Computed values

formula; space group; case; functional; remark; result
monoclinic LaTaO4; P21/c; (001) surface, 7.6 Å film; LDA; -; "mean NN distance 1.968 Å; distance between the top and bottom atomic planes of the slab 6.864 Å; minimum nearest-neighbour distance 1.834 Å"
TiSiO4; Cmmm; -; LDA; -; ΔH_f -3.17 eV/atom
Ga6TeS2Se3; -; two-dimensional structure; r²SCAN; doubtful: it includes the strain energy of another functional's geometry; E_mix (reference: Ga2TeSe and Ga2SSe sheets of the same type) -9.919 meV/atom
La2CoNi; R3m; (11-20) surface, 6.0 Å film; PBEsol; doubtful: the cell's symmetry or starting geometry may have kept it from a lower structure; density of states N(E) averaged over approximately E_F ± 0.2 eV 1.079 states/eV per atom